reaction AlH3(N(CH3)3)* → AlH3* + N(CH3)3* on Ir(111) precovered with 3.1 acac per nm², 1.61 nm² cell, acac: acetylacetonate; rev-vdW-DF2 (remark: this method missed its lab check on clean surfaces' barriers; the layer has a lower arrangement that the search missed; the barrier may be far too high, as the path may not begin at the reactant's lowest pose; the layer rearranges into a higher form than its reference, and a lower one may exist; the search may have missed a lower arrangement of the layer; any barrier to entering the layer is left out; only an estimate, as no saddle converged); transition-state energy relative to the gas-phase reactant -1.95 eV
gas-phase formation of Rh(PH2)(CO)4 and H2 from RhH(CO)4 and PH3 by protonolysis; ωB97X-D3(BJ); first reactant's reacting Rh–H bond length 1.58 angstrom; Mayer bond index for the Rh-H bond that reacts in the first reactant 0.78; q(Rh) (Hirshfeld, reactant 1) 0.16 e; length of the hydrogen–phosphorus bond that reacts in the second reactant 1.42 angstrom; Mayer bond order of the reacting H-P bond in the second reactant 0.98
gas-phase abstraction reaction between Rh(Me-amd)(CO)2 and oxygen atoms producing Rh(CH3NC(CH2)NCH3)(CO)2 plus OH, Me-amd: N,N'-dimethylacetamidinate; transition-state theory with Eckart tunneling on ωB97M-V//ωB97X-D3(BJ) (remark: not checked against measurements; overstated, as the saddle lies below the reactants); log10(k_∞/k_coll) at 100 °C -1.3; log10(k_∞/k_coll) at 200 °C -2.0; log10(k_∞/k_coll) at 300 °C -2.3; log10(k_∞/k_coll) at 400 °C -2.6
wet-chemical step in which aqueous OH⁻ breaks the Si-Cl bond on post-halogen-etch silicon (modeled as the cluster Si(SiH3)3-Cl), with 1 more explicit water and 1 M etchant, direct path bypassing any adduct; ωB97M-V/C-PCM//B3LYP-D4 (remark: this method missed its lab check; the change with temperature is unreliable; rough, as its top isn't a saddle; with so few waters the barrier may be far off); log10(k_Eyring/s⁻¹) per bond at 80 °C with 1 mol/L etchant 7.3
gaseous SnCl2(OMe2), name: dichloro(dimethyl ether)tin; CCSD(T)//ωB97X-D3(BJ) (remark: not checked against measurements); vertical IP 9.34 eV; adiabatic ionization energy 8.78 eV; adiabatic electron affinity for forming the anion as weakly bound fragments 1.07 eV; anion VDE (anion is a weakly bound complex of fragments) 1.93 eV
one Cr atom adsorbed on clean p(2×2)-reconstructed Si(100) with asymmetric dimers; transition-state theory on HSE06//r2SCAN+rVV10 with r2SCAN+rVV10's prefactor (remark: the same calculation in r2SCAN+rVV10 missed its lab check on barriers; the adatom is metastable, as it's lower once it enters or rearranges the surface; probably depends on the cell's size); hopping rate per path in the easiest direction at 25 °C 200000 s⁻¹; hopping rate per path in the easiest direction at 100 °C 5.6e+06 s⁻¹; hopping rate per path in the easiest direction at 250 °C 2.5e+08 s⁻¹; hopping rate per path in the easiest direction at 400 °C 2e+09 s⁻¹
4H-SiC, N substituting for C neighboring a C-on-Si antisite defect, 4H polytype, charge 0, spin 1/2, on the hexagonal site of C and the quasi-cubic site of Si, about Cs symmetry, nucleus: C with 4 Si at 1.88 to 1.90 Å, 4.41 Å from the atom with the most spin; DD-PBE0 on HSE06 geometries; ¹³C Fermi contact term a 18.0 MHz; dipolar ¹³C hyperfine coupling constant T (A∥ = a_iso + 2T) 1.79 MHz; local spin population from Voronoi analysis 0.018 electrons
regular Si atom (as a self-trapping site) near the interface of SiO2 on Si3N4, layer: amorphous SiO2, distance from interface 2: 0.8 Å, bonded atoms: 1 N + 3 O; TASK (remark: one site in one model; shallow levels aren't counted); most stable defect charge state with the Fermi energy at the amorphous Si3N4 valence-band edge 0.00 e; q at E_F = E_CBM of amorphous Si3N4 -1 e
IrSi [Pnma, orthorhombic], vacancy-mediated Ag diffusion, Si-site species + V_Si pair, cell setting with b < a < c; DFT (r2SCAN); net Bader charge of the Ag atom in the transition state -0.03 e; μ(Ag) at the transition state 0 μB; relaxation volume at the saddle point 5.0 Å^3; nearest silver-silicon distance at the transition state 2.36 angstrom; nearest silver-iridium distance at the transition state 2.59 angstrom
monoclinic (P21/c) HfO2 with Pr on 18.8% of the cation sites and compensating vacancies on 4.69% of the O sites, stress-free, one quasi-random Hf26Pr6O61 cell; r2SCAN+rVV10 (remark: not checked against measurements); mean optical dielectric constant 4.47
the reaction CH3O* → CH3* + O* on Co/Si-terminated CoSi2(110); rev-vdW-DF2 (remark: not checked against measurements); ΔE_rxn (species adsorbed separately) -0.97 eV
La-doped polar orthorhombic HfO2 (Pca2₁) with La on 6.25% of cation sites and charge-compensating vacancies on 1.56% of O sites, coherent with the (111) plane of the polar phase at +2% biaxial strain, in its own most stable orientation, one SQS supercell (Hf30La2O63); HSE06 on r2SCAN+rVV10 geometries (remark: not checked against measurements); calculated E_g (counting any defect levels) 5.1 eV